At the r2SCAN+rVV10 level, Rh(100) + 13.9 S/nm² (adsorbed on the bare surface) (1.15 nm² cell) (remark: a rebuilt layer, which a real surface needn't reach; its electronic state is in doubt; r2SCAN+rVV10's magnetism here may be an artefact) shows a number of broken back bonds in the cell of 64.
At the PBE0-D3(BJ)//ωB97X-D3(BJ) level, the reactant complex of the gas-phase protolysis ScCp2Cl + N2H4 → Sc(NH2NH)Cp2 + HCl (singlet) (remark: not checked against measurements) shows an enthalpy at 298 K relative to the separated reactants of -102.1 kJ/mol.
At the rev-vdW-DF2 level, Mg in place of one Ta atom 0.6 Å below the N-terminated ε-TaN(10-11) surface (remark: this method missed its lab check on pure metals) shows a substitution energy (Mg taken from solid Mg, Ta returned to solid Ta) of -0.16 eV and a segregation energy (from the like site 3.7 Å deep, negative if this site is favored) of -1.45 eV.
At the RPBE on rescaled PBEsol geometries level, a freestanding (110) thin film (t = 1.1 nm) of cubic Co (space group Fm-3m, No. 225) (9 atomic layers, 300 K, current along [1-10]) (remark: not checked against measurements; a lower magnetic state may have been missed) shows a ballistic conductance per width (Fermi level shifted by -0.2 eV) of 19.8 G₀/nm, a ballistic conductance per width (Fermi level shifted by -0.1 eV) of 19.6 G₀/nm, a ballistic conductance per width (Fermi level shifted by +0.1 eV) of 19.6 G₀/nm and a ballistic conductance per width (Fermi level shifted by +0.2 eV) of 19.6 G₀/nm.
According to CCSD(T)//ωB97X-D3(BJ), the removal of NSi2H6 from gaseous TiCl3(NSi2H6) to leave TiCl3 (remark: not checked against measurements; some of this molecule's thresholds have a large triples correction) has a bond dissociation energy at 0 K of 4.07 eV.
At the HSE06 on r2SCAN+rVV10 geometries level, Pca2₁ Hf0.5Zr0.5O2 with 12.5% Gd on cation sites and 6.25% F on anion sites (stress-free, one quasi-random Hf14Zr14Gd4O60F4 cell, lowest unconstrained path found for polarization reversal in 32 formula units) (remark: not checked against measurements; may be too low) shows a switching barrier of 41.1 meV per formula unit.
According to r2SCAN on r2SCAN+rVV10 geometries, a Mo atom (in ClMoO2; bonded to 2 O and Cl, and to O of the surface) of reacted MoO2Cl2 (split into ClHMoO3 (with OH from the slab, with no bond to the surface) and Cl (on Zn)) on hydroxylated wurtzite ZnO(10-10) with 3.0 on-top OH, 3.0 μ-OH and 3.0 H2O per square nanometre (coverage 0.75 per nm²) (remark: other products may be lower) has a Bader charge of Mo (ground state) of 2.55 e.
At the r2SCAN level, an O atom (bonded to 1 In and 2 Ga; 3.31 Å from the defect) at interstitial H (charge +1; as a hydroxyl; nearest metals Zn at 2.3 Å, Ga at 2.5 Å, In at 2.6 Å, In at 3.4 Å and In at 3.4 Å) in amorphous multicomponent oxide with In, Ga and Zn cations in a mole ratio of 4:1:1 (remark: such values missed their lab check; a learned potential made the glass; includes a lasting rearrangement of the glass) shows a quadrupole coupling C_Q of ¹⁷O of 4.24 MHz and a field-gradient asymmetry η of 0.77.
According to HISS, Cl on O's site in amorphous In-Zn oxide (In:Zn = 5:1) (at an O site originally bonded to In at 2.04 Å, In at 2.07 Å, In at 2.11 Å, Fermi level at the conduction band minimum, against ½Cl2 and ½O2) (remark: a learned potential made the glass; not checked against measurements; one site in one model; it settled at another place or with other bonds) has a formation energy (charge +1) of 0.74 eV.
At the one-shot HSE06 on r2SCAN+rVV10 orbitals and geometries level, an isolated GeO2(110) slab of 4 cation planes built from the α-PbO2-like Pbcn phase (indexed on a 4.3 × 5.3 × 4.8 Å cell, with 3 H2O taken up on each face per 33 Å² cell) (remark: not checked against measurements) shows an energy relative to the bulk rutile (P42/mnm) phase and free H2O at 0 K of -23.9 meV per cation and an energy of the crystal that it was cut from relative to the bulk rutile (P42/mnm) phase of 115 meV per cation.
At the DD-r2SCAN level, a complex of a Hf atom occupying a Si lattice site and a Hf atom occupying a Si lattice site in β-Si3N4 (in its lowest form at each charge) (remark: not checked against measurements) shows a lowest principal value of the elastic dipole (positive if it expands the crystal) (charge -2, Fermi level at the valence band top) of 27.7 eV, a middle principal value of the elastic dipole (positive if it expands the crystal) (charge -2, Fermi level at the valence band top) of 41.7 eV and a highest principal value of the elastic dipole (positive if it expands the crystal) (charge -2, Fermi level at the valence band top) of 53.0 eV.
At the RPBE//r2SCAN+rVV10 level, the reaction La(CF3COO)2* + F* + CF3COOH(g) → La(CF3COO)3* + HF(g) at a top La atom (originally bonded to 9 F) on LaF3(0001) (1.33 nm² cell) (remark: not checked against measurements) shows a reaction energy of the ligand's uptake of 0.51 eV.
At the HSE06 ΔSCF on r2SCAN+rVV10 geometries level, a surface O atom (bonded to 3 La, and to Al of the adsorbate; 0.7 Å below the adsorbate-free surface's top heavy atom) beside the adsorbed product of the step O-AlMe(OiPr)* + H2O → O-Al(OH)(OiPr)* + CH4 (earlier: AlMe2(OiPr) monomer binds at O-H and loses Me as CH4) on hydroxylated (0001) surface of hexagonal La2O3 with 10.0 OH groups per nm² (coverage 0.83 per nm²) (remark: its lab check passed, but had no case like this; one of several forms of this termination; the surface is metastable, as it has a lower form; the product may have lower forms; a little less sure, as it converged slowly) shows a core-level O 1s binding energy (from the vacuum level of the adsorbate-free surface, calibrated to one measured line) of 532.91 eV.
According to r2SCAN ΔSCF on r2SCAN+rVV10 geometries, a surface W atom (bonded to 10 W, and to Cl and Si of the adsorbate; 0.1 Å above the adsorbate-free surface's top heavy atom; one of 2 alike) beside the adsorbed product of the step SiCl4 → SiCl3* + Cl* on pristine tungsten (110) substrate (coverage 0.88 per nm²) (remark: its lab check passed, but had no case like this; the product may have lower forms) has a core-level W 4f7/2 binding energy (from the Fermi level, calibrated to one measured line) of 31.31 eV, a core-level W 4f7/2 binding-energy shift (relative to the substrate's own line) of -0.08 eV, an initial-state part of the W 4f7/2 shift (relative to the substrate's own line) of 0.08 eV and a final-state (screening) part of the W 4f7/2 shift (relative to the substrate's own line) of -0.16 eV.
According to r2SCAN, a freestanding (010) thin film (t = 1.24 nm) of orthorhombic TiSi2 (space group Fddd, No. 70) (with a the shortest axis and c the longest, 18 atomic layers, both faces Si-terminated and cut 0.72 Å above the next Ti layer, with 4.9 F atoms/nm² adsorbed in an ordered layer on the top face, 300 K, current along [100]) (remark: not checked against measurements) has a ballistic conductance per width (Fermi level shifted by -0.2 eV) of 8.12 G₀/nm, a ballistic conductance per width (Fermi level shifted by -0.1 eV) of 7.89 G₀/nm, a ballistic conductance per width (Fermi level shifted by +0.1 eV) of 6.17 G₀/nm and a ballistic conductance per width (Fermi level shifted by +0.2 eV) of 5.64 G₀/nm.
At the optB88-vdW//rev-vdW-DF2 level, HCOOH* → HCOO* + H* on Mo(321) precovered with 6.3 Br/nm² (1.11 nm² cell) (remark: not checked against measurements) shows a reaction energy (each species adsorbed separately) of -1.14 eV.
According to RPBE + Boltzmann transport, hexagonal RuTiP (space group P-62m, No. 189) (remark: the same calculation in r2SCAN missed its lab check; the phonons aren't converged; the lattice has imaginary phonons at 295 K in one or more functionals; the mean free path is too short for Boltzmann transport to be reliable) has a phonon-limited resistivity at 673 K (along a) of 948 μΩ cm, a phonon-limited resistivity at 673 K (along c) of 271 μΩ cm and a phonon-limited resistivity at 673 K (averaged over directions) of 517 μΩ cm.
According to ωB97X-D3(BJ), gaseous IrOCl(CO)2 (remark: a ground state's spin is unsure) has a dipole moment of 1.01 D.
According to r2SCAN on r2SCAN+rVV10 geometries, a C atom (bonded to 3 H and Al; one of 2 alike) of intact adsorbed AlHMe2 on bare TiN (100) substrate (coverage 0.86 per nm²) has a Bader charge of C (ground state) of -0.66 e.
According to LAK on r2SCAN geometries, AlP (F-43m) with Si on 6.25% of the P sites (1.5×10²¹ cm⁻³) (periodic array of neutral dopants, at the undoped r2SCAN lattice, no spin-orbit coupling) (remark: not checked against measurements; its carriers are neither clearly free nor bound; the valence band edge is ill-defined) has a mean energy of the Si p level in the valence band (above the valence band edge) of -0.08 eV, a bottom of the Si p level in the valence band (above the valence band edge) of -0.21 eV, a top of the Si p level in the valence band (above the valence band edge) of 0.02 eV, a filling of the Si p level in the valence band of 100 % and a share on Si of the Si p level in the valence band of 29 %.
At the r2SCAN+rVV10//rev-vdW-DF2 level, Mo((CH3)3CN)2(N(CH3)2)2 adsorbed on Si-terminated tetragonal MoSi2(112) precovered with 2.4 N(CH3)2 per nm² (1.65 nm² cell) (remark: the same calculation in rev-vdW-DF2 missed its lab check on clean surfaces; it binds differently on the clean surface) shows a change in adsorption energy from the clean surface (positive if weaker) of 0.79 eV.
At the rev-vdW-DF2//r2SCAN+rVV10 level, the reaction H(surface) + 1/2 F2(g) → F(surface) + 1/2 H2(g) on diamond(111), with one H on each top C atom, after replacing 13.7 H per nm² by F (0.88 nm² cell) (remark: r2SCAN+rVV10 missed its lab check on metals) shows a mean reaction energy (from zero up to this coverage) of -1.74 eV.
At the rev-vdW-DF2 level, an ordered monolayer of the carboxylic acid C12H22O2 (R-COOH → RCOO* + H*, R = undec-10-enyl, H* on a surface anion) on bare anatase TiO2(101) slab (5.17 molecules per nm², 2 per cell) (remark: this kind of calculation missed its lab check) shows a monolayer thickness (from the uncoated surface's top atom to the molecules', not counting H) of 14.5 Å.
At the r2SCAN+rVV10//rev-vdW-DF2 level, RuCp2 adsorbed on Ru(10-15) precovered with 11.8 H per nm² (1.69 nm² cell) (remark: the same calculation in rev-vdW-DF2 missed its lab check on clean surfaces; an adsorbate's ring lies on the surface, and has nearly left its metal) shows an adsorption energy (negative if bound) of -2.59 eV.